Computed values

When melt-quenched amorphous Ge28Si17Sb8S29.1Te17.9 is calculated with a learned potential, the density (d) is 3.663 g/cm3, the number density (ρN) is 32.928 atoms/nm³ and the average number of nearest neighbors per atom is 3.030.
We ran r²SCAN+rVV10 on amorphous La52Hf48 oxide (remark: a learned potential made the glass) and found that its harmonic specific heat at 100 K is 0.142 kJ/(kg K), its harmonic specific heat at 150 K is 0.202 kJ/(kg K), its harmonic specific heat at 200 K is 0.245 kJ/(kg K), its harmonic specific heat at 250 K is 0.276 kJ/(kg K), its harmonic specific heat at 300 K is 0.297 kJ/(kg K) and its harmonic specific heat at 400 K is 0.323 kJ/(kg K).